Calculated properties

| Crystal | Symmetry | System | Method | Remark | Result |
|---|---|---|---|---|---|
| Hf2FeCo3 | P63/mmc | - | HSE06 hybrid DFT | - | density of states N(E) averaged over approximately E_F ± 0.4 eV 0.458 states/eV per atom; spin polarization near the Fermi level 9.14 %; largest atomic spin magnetic moment 3.117 μB |
| CoNi7Si2Ge2 | Pm | +2% biaxial (010) strain at constant perpendicular cell length | r2SCAN meta-GGA | - | density of states N(E) averaged over approximately E_F ± 0.4 eV 0.446 states/eV per atom; elastic strain energy 10.60 meV atom⁻¹; mean in-plane stress (negative in compression) 7.310 GPa |
| Magnéli phase Ti9O17 | - | under biaxial strain of -1% in the (010) plane | WC | - | density of states N(E) averaged over approximately E_F ± 0.4 eV 0.491 states/eV per atom |
| Mo3PtS4Te4 | R3m | - | r2SCAN meta-GGA | - | density of states N(E) averaged over approximately E_F ± 0.4 eV 0.310 states/eV per atom |
| RuMn | P4/mmm | - | PBEsol+SOC | - | density of states N(E) averaged over approximately E_F ± 0.4 eV 1.152 states/eV per atom; largest atomic spin magnetic moment 1.631 μB; magnitude of the largest atomic orbital magnetic moment 0.011 μB |
| Pd2PtNi3 | R-3m | - | MS-PBEl | - | density of states N(E) averaged over approximately E_F ± 0.4 eV 0.792 states/eV per atom; spin polarization near the Fermi level -46.19 %; largest atomic spin magnetic moment 1.000 μB |
| C10H6Br2AgCl4N2 | P-1 | at 1 GPa | r2SCAN+D3(BJ)-ATM+SOC | doubtful: the average over energy may be far from the value at the Fermi level itself, and can even change the other way | density of states N(E) averaged over approximately E_F ± 0.4 eV 0.113 states/eV per atom |
| TaMnSe5 | P21/m | - | HSE06 hybrid DFT | not the ground state | density of states N(E) averaged over approximately E_F ± 0.4 eV 0.157 states/eV per atom; spin polarization near the Fermi level 58.24 %; largest atomic spin magnetic moment 4.036 μB |